Calculated properties

Sb at infinite dilution in B20 cobalt monosilicide was studied in r²SCAN (remark: it replaces Si; with a chemical potential of -0.96 eV for the replaced atom), where its solution energy relative to the elemental solute equals 2.02 eV.
Within r²SCAN, Cu at infinite dilution in Cd3Er (Cmcm) (remark: it replaces Cd; with a chemical potential of -0.17 eV for the replaced atom) is found to have a solution energy relative to the elemental solute of 0.40 eV.
Sb at infinite dilution in Mn (manganese metal) (P4132) was studied in r²SCAN (remark: it replaces Mn), where its solution energy relative to the elemental solute equals -0.27 eV and its volume change equals 5.9 Å³ per solute atom.
Within r²SCAN, As at infinite dilution in Hf3Si2 (P4/mbm) (remark: it replaces Si; with a chemical potential of -1.33 eV for the replaced atom) is found to have a solution energy relative to the elemental solute of -1.74 eV.
Ga at infinite dilution in MnP-type palladium monosilicide (Pnma) was studied in r²SCAN (remark: it replaces Si; with a chemical potential of 0.0 eV for the replaced atom), where its solution energy relative to the elemental solute equals -0.46 eV.
A dilute Zr solute in NiZnSb (F-43m) was studied in r²SCAN (remark: it replaces Zn; with a chemical potential of -0.22 eV for the replaced atom), where its solution energy relative to the elemental solute equals -1.55 eV.
Sn at infinite dilution in Ag (elemental silver) was studied in r²SCAN (remark: it replaces Ag), where its solution energy relative to the elemental solute equals 0.08 eV, its enthalpy of solution at saturation equals 0.08 eV, its volume change equals 5.9 Å³ per solute atom and its strongest solute–vacancy binding energy among neighboring sites equals 0.15 eV.
Within r²SCAN, a dilute Ta solute in ε-Ag3Sn (Pmmn) (remark: it replaces Ag; with a chemical potential of 0.0 eV for the replaced atom) is found to have a solution energy relative to the elemental solute of 1.47 eV.